Simulation summary

compound	symmetry	system	method	remark	calculated E_gap [eV]
ScTaH2	Pmmm, #47	+1.5% biaxial strain in the (001) plane	DFT-PBE	-	0.00
PbZnTe2	P3m1, #156	-	DFT (LDA)	-	0.42
W3Ru	P2/m, #10	+1.2% shear strain between [010] and [100]	DFT-PBEsol	-	0.00
In2GaAlO6	P-6m2	-	HSE06@PBE	-	3.46
Cd2Pb3Se2Te3	Cm	on the lattice of Cd2Hg3Se2Te3	B3LYP	-	1.39
ordered Hf0.25Zr0.75Se2	P-4m2, #115	-	HSE06@PBE	doubtful: the step to a band edge, which was taken from another method's bands, may not hold here	1.08
RbAsF6 (rubidium hexafluoroarsenate)	R-3, #148	at 12 GPa	HSE06@PBE	-	7.60
ordered Os2Al0.5Ga0.5O4	F-43m, #216	-	DFT-PBEsol	-	0.00